Simulation summary

r²SCAN+rVV10 run on bare In₀.₅Ga₀.₅As(110) slab, etch step *Ga + *AsH2 + HCl(g) → *Ga-Cl + AsH3(g) (HCl turning AsH2 into AsH3, with its Cl going to Ga; once the site has reacted with 2 HCl), 1.46 nm² surface cell (remark: the alloy is an ordered stand-in; charges from the smooth valence density) finished: Bader charge of the reacting As atom at the transition state = 0.22 e, Bader charge of the reacting In atom at the transition state = 0.72 e, Bader charge of the reacting Cl atom at the transition state = -0.51 e, Bader charge of the reacting H atom at the transition state = 0.16 e
r²SCAN+rVV10 run on otherwise clean GaAs(110), strained by +3.0% in its plane, reaction H* + H* → H2(g) (recombinative desorption) at two bonded surface atoms (Ga-H and As-H), 1.44 nm² cell finished: Bader charge of the reacting As atom at the transition state = -0.56 e, Bader charge of the reacting Ga atom at the transition state = 0.79 e